compound, symmetry, method, Hill shear modulus [GPa], VRH-averaged elastic modulus E [GPa], Poisson's ratio ν_H in the Hill approximation, longitudinal sound velocity v_l (polycrystalline) [km s⁻¹], shear sound speed (polycrystalline) [km s⁻¹], θ_D from elastic constants [K]
Cd3ZnO4, Cmmm, MACE-MPA-0 (machine-learned potential), 42.31, 112.7, 0.332, 4.716, 2.364, 337.5